DFT results

1. Y$_{6}$In$_{3}$O$_{2}$ in I4/mmm, tetragonal: MACE-MPA-0 (machine-learned potential) (remark: without LO-TO splitting) top zone-centre optical mode 299 cm⁻¹
2. AgCd$_{2}$GaS$_{4}$ in I$\bar{4}$2m, tetragonal: PBEsol bulk modulus B 66 GPa
3. MnFe$_{8}$Pd$_{3}$ in Pmmm, orthorhombic: r2SCAN magnetization M 2.32 Bohr magnetons per atom
4. (001)-oriented Ti$_{2}$ZnN surface in Cmcm, orthorhombic, 8.3 Å film: rVV10 workfunction 4.08 eV
5. Ba$_{2}$ScPd$_{4}$Sb$_{3}$ in P$\bar{4}$m2, tetragonal: PBEsol density of states within about 0.4 eV of the Fermi energy 0.560 states/eV per atom
6. AuAg$_{3}$ in C2/m, monoclinic, neutral vacant gold site, 36-atom cell, Ag-rich: MS-B86bl (remark: doubtful: it includes the strain energy of another functional's geometry) formation enthalpy 0.90 eV
7. BaPb$_{3}$Cu$_{4}$Te$_{8}$ in I4mm, tetragonal: r2SCAN (remark: doubtful: the cell and its end members may not have kept one structure) E$_{mix}$ (ref. BaCuTe$_{2}$ and PbCuTe$_{2}$, both P4/nmm) -5.246 meV per atom
8. ordered SrPb$_{2}$I$_{5.5}$Br$_{0.5}$ in Pm, monoclinic: r2SCAN+rVV10 formation energy from the elements -1.44 eV atom⁻¹
9. BeCdHgS3 in P3m1: r2SCAN formation energy from the elements -0.60 eV atom⁻¹
10. Sc2PdSi2, (100) film, about 13 Å thick (on the ordered crystal's own axes), with Lu for the outermost Sc: r2SCAN workfunction 3.41 eV
11. Sc$_{2}$CuGe$_{2}$ in C2/m, monoclinic: r2SCAN formation energy from the elements -0.75 eV atom⁻¹
12. Ni$_{2}$AgCu$_{5}$ in Pmm2, orthorhombic: r2SCAN+rVV10 density of states within about 0.2 eV of the Fermi energy 0.493 states/eV per atom
13. (100)-oriented V$_{5}$Al surface in Cmmm, orthorhombic, 6.4 Å film: HSE06 density of states within about 0.2 eV of the Fermi energy 0.797 states/eV per atom
14. Ca$_{3}$La$_{5}$ in P4/mmm, tetragonal, neutral vacant lanthanum site (site 1 of 3), 32-atom cell, La-rich: WC (remark: doubtful: it includes the strain energy of another functional's geometry) formation enthalpy 1.97 eV
15. K2NiF4-type Ca$_{2}$SiO$_{4}$ in I4/mmm, tetragonal, nickel substitutional on calcium, 10% Ni: r2SCAN+rVV10 (remark: doubtful) theoretical maximum bandgap in the neighbourhood of the Fermi energy 2.345 eV
16. (001)-oriented LaIrGe surface in P2$_{1}$3, cubic, 12.9 Å film: PBEsol workfunction 3.57 eV